Calculated properties

At the MACE-MPA-0 (machine-learned potential) level, the (101̄0) face of hexagonal CuGdIn (space group #189) (12.8 Å slab) shows an E_surf of 1.1 J/m².
At the PBEsol level, the (101) face of tetragonal PtRu₂Ti₃ (space group #123) (11.7 Å slab) shows an E_surf of 2.6 J/m².
At the PBEsol level, the (100) face of orthorhombic GaTi₃Zn₂ (space group #65) (4.0 Å slab) shows an E_surf of 1.9 J/m².
According to r2SCAN, the (001) face of orthorhombic SSn (space group #19) (8.3 Å slab) (remark: doubtful: it includes the strain energy of another functional's geometry) has an E_surf of 0.2 J/m².
According to r2SCAN, the (112̄0) face of trigonal Cs₂F₆Pb (space group #164) (12.8 Å slab) has an E_surf of 0.3 J/m².
According to HSE06, the (100) face of monoclinic Al₅As₃P₂ (space group #5) (4.4 Å slab) has an E_surf of 1.6 J/m².
According to HSE06, the (101̄0) face of hexagonal Co₂Ga₃Ti₃ (space group #189) (11.4 Å slab) (remark: doubtful: it includes the strain energy of another functional's geometry) has an E_surf of 2.5 J/m².
At the MACE-MPA-0 (machine-learned potential) level, the (010) surface of Ca3Sc2HfAs6 (space group C2/m) (17.7 Å film) shows an E_surf of 0.8 J/m².
At the PET-OMat-S (machine-learned potential) level, the (110) surface of HfZr2TiN4 (space group P4mm) (11.2 Å film) shows an E_surf of 1.1 J/m².
According to HSE06, the (311) surface of Cu3Ge (space group Pm-3m) (11.0 Å film) (remark: doubtful: it includes the strain energy of another functional's geometry) has an E_surf of 1.2 J/m².
At the r2SCAN level, the (010) face of orthorhombic Fe₂MnNi₃ (space group #38) (6.9 Å slab) (remark: doubtful: it includes the strain energy of another functional's geometry) shows an E_surf of 2.2 J/m².
According to PBEsol+SOC, the (110) surface of TaNbCrRu (space group P4mm) (4.4 Å film) (remark: doubtful: it includes the strain energy of another functional's geometry) has an E_surf of 2.8 J/m².